NiSi₂ (nickel disilicide), open [11-2] step on the (111) surface, fluorite type, unreconstructed, terraces terminated by a complete Si-Ni-Si triple layer, single-layer step, from the vicinal (375) surface with 9.5 Å terraces, second-lowest-energy edge termination in PBEsol at mid-range chemical potentials, least-coordinated atom Si with 5 neighbours, stoichiometric, averaged over Si atoms with 6 neighbours within 2.80 Å | DFT (PBEsol) | outward displacement from the bulk site (normal to the vicinal surface): -0.14 Å | mean change in its bond lengths from the bulk: -1.7 %
Pt [Fm-3m], step along [010] on the (100) surface, unreconstructed, one layer high, from the vicinal (401) surface with terraces 7.8 Å wide, for the Pt atom with 9 neighbours within 3.32 Å | DFT (PBEsol) | outward displacement from the bulk site (normal to the vicinal surface): 0.13 Å | mean change in its bond lengths from the bulk: 0.1 % | centre of its occupied d states (relative to the Fermi level): -2.64 eV